Crystal	Space group	System	Method	Result
Ca2Ni4AgSb3	P-4m2	-	PBEsol+DMFT	maximum long-time d-shell magnetic moment in the paramagnetic phase 0.104 Bohr magnetons; instantaneous d-shell moment (maximum over sites) 0.955 Bohr magnetons; m*/m_band 1.331
Pd2Ni	I4/mmm	AFM stacking of FM (001) layers	r2SCAN	net spin moment 0.00 Bohr magnetons per atom
Pd3Sn4	R-3m	-	r2SCAN	mean atomic volume 21.2 Å³ per atom
LiBa2RuO6	Fm-3m	-	PBEsol+DMFT	maximum long-time d-shell magnetic moment in the paramagnetic phase 0.433 Bohr magnetons; instantaneous d-shell moment (maximum over sites) 1.742 Bohr magnetons; m*/m_band 1.225